Task: estimate the r²SCAN ΔSCF on r²SCAN+rVV10 geometries result for a C atom (in C4F6; bonded to 2 C and F) of reacted hexafluorobutadiene (turned into C5H3F6 (with CH3 from the slab, on Si)) on α-cristobalite SiO₂(101) surface with 2.4 OSi(CH3)3 and 2.4 OH groups per nm² (coverage 0.61 × 10¹⁴ cm⁻²) (remark: not checked against measurements; one of several forms of this termination; other products may be lower).
Answer: core-level C 1s binding-energy shift (relative to C bonded to 2 C and F in gaseous C4F6) -1.81 eV, initial-state part of the C 1s shift (relative to C bonded to 2 C and F in gaseous C4F6) -0.86 eV and final-state (screening) part of the C 1s shift (relative to C bonded to 2 C and F in gaseous C4F6) -0.95 eV